Simulation summary

With r2SCAN, we obtain for Al₂GaInN₄ (space group R3m, #160) (-3.6% (0001) biaxial strain, out-of-plane dimension fixed) a mean nearest-neighbour (NN) spacing of 1.890 angstrom, a distance from gallium to the closest atom in its first coordination shell of 1.886 angstrom and a longest Ga–neighbour distance in the first coordination sphere of 1.919 angstrom.